hydroxylated m-HfO₂(1̄11) (2.3 terminal OH/nm², 2.3 bridging OH/nm²), HfCl4 adsorbed on a full inhibitor layer of (dimethylamino)trimethylsilane (bound by SiMe3(NMe2) + H* → SiC3H9* + C2H7N; 3.1 per nm²), 1.31 nm² periodic slab model
functional: rev-vdW-DF2//r²SCAN+rVV10
remark: not checked against measurements
adsorption energy of the intact molecule, negative when bound: -0.28 eV

clean Cu(111) surface, reaction Hf(MeCp)2Me2 → Hf(MeCp)2Me* + Me* (Hf(MeCp)2Me2 = dimethylbis(methylcyclopentadienyl)hafnium), 1.48 nm² periodic slab model
functional: rev-vdW-DF2//r²SCAN+rVV10
remark: not checked against measurements
E(adsorbed products) − E(separated reactants): -0.62 eV